First-principles data

Compound	Space group	Method	Net magnetic moment [μB per atom]
YAsO4	Cmcm	r²SCAN	0.00
MnSiO4	I41md	r²SCAN	0.00